PBE0-D3(BJ) run on gas-phase reaction ScCl3(PH3) → ScCl3 + PH3 finished: initial-state Sc-P bond length for the ligand that is lost = 2.719 Å, total Wiberg-Mayer bond order to the leaving ligand = 0.47, relaxed force constant of the cleaved bond, before cleavage = 64 N/m, Bader fragment charge of the leaving ligand before dissociation = 0.11 e, unrelaxed electronic dissociation energy = 108 kJ/mol